Computed values

formula & system & method & distance from the Mn atom to its nearest neighbour, Te (charge 0) [Å] & displacement of the Mn atom from the lattice site (charge 0) [Å] \\
\hline
alpha-germanium telluride & point defect Mn$_{\mathrm{Ge}}$ & r2SCAN+rVV10 & 2.86 & 0.15 \\